Computed values

Compound; Symmetry; Method; Result
F8 Mo1 Sn2; P-1, No. 2; r2SCAN+U+rVV10; "field gradient Vzz (Sn) -23.1 ×10²¹ V/m²; field gradient's asymmetry (Sn) 0.13; field gradient Vzz (Mo) -11.0 ×10²¹ V/m²; field gradient's asymmetry (Mo) 0.39; quadrupole coupling size (Mo) 5.87 MHz; highest NQR line (Mo) 1.71 MHz"
CaLaCrVO6; Pc; r2SCAN+U; "field gradient Vzz (Ca) -2.14 ×10²¹ V/m²; field gradient's asymmetry (Ca) 0.33; quadrupole coupling size (Ca) 2.11 MHz; highest NQR line (Ca) 0.447 MHz; field gradient Vzz (La) -10.1 ×10²¹ V/m²; field gradient's asymmetry (La) 0.40"
Am1 K1 Se2; R-3m, No. 166; r2SCAN+rVV10; "field gradient Vzz (K) -1.16 ×10²¹ V/m²; field gradient's asymmetry (K) 0.00; quadrupole coupling size (K) 1.69 MHz; highest NQR line (K) 0.847 MHz; field gradient Vzz (Se) 2.18 ×10²¹ V/m²; field gradient's asymmetry (Se) 0.00"
La8Co3Ru; Cm; r2SCAN meta-GGA; "field gradient Vzz (Ru) -2.07 ×10²¹ V/m²; field gradient's asymmetry (Ru) 0.15; quadrupole coupling size (Ru) 23.0 MHz; highest NQR line (Ru) 6.87 MHz"